Task: estimate the rev-vdW-DF2 result for ArXe35 in #187.
Answer: net magnetic moment μ 0.00 Bohr magnetons per atom

Task: estimate the r2SCAN result for Co3Ni2Al3 in P4/mmm.
Answer: theoretical band-gap energy 0.00 eV

Task: estimate the r2SCAN result for Zn28PdO30 (zinc palladium oxide) in #157.
Answer: mass density 5.81 g/cm³, energy relative to the most stable decomposition products 48 meV atom⁻¹ and cohesive energy (E_coh) 3.75 eV/atom

Task: estimate the PBEsol result for BaSc2Se4 (barium scandium selenide) in #63.
Answer: shear modulus of elasticity 32 GPa and Young's modulus 80 GPa

Q: What does r2SCAN give for NaSiSe2 in #13?
A: The formation energy is -0.85 eV/atom.

Task: estimate the r2SCAN+rVV10 result for Cd5I8 (cadmium iodide) in #10.
Answer: net magnetic moment μ 0.00 Bohr magnetons per atom

Q: What does G0W0 with spin-orbit coupling give for Zn9In(CN2)10 in #1?
A: The theoretical band-gap energy is 3.77 eV.

Task: estimate the r2SCAN result for Zr2BeAl3 intermetallic in #166.
Answer: net magnetic moment μ 0.00 Bohr magnetons per atom